DFT results

a single chromium adatom at the B-type step edge, with its triangular microfacet, on gold (111) was studied in DFT-PBEsol (remark: the same calculation in r2SCAN+rVV10 missed its lab check on barriers), where its hopping barrier on the upper terrace equals 0.068 eV, its hopping barrier along the step's foot equals 0.332 eV, its barrier for descending the step by a hop, from its upper edge equals 0.436 eV, its Ehrlich-Schwoebel barrier by a hop (descent saddle less terrace saddle) equals 0.346 eV, its barrier for descending the step by exchange, from its upper edge equals 0.142 eV and its Ehrlich-Schwoebel barrier by exchange (descent saddle less terrace saddle) equals 0.052 eV.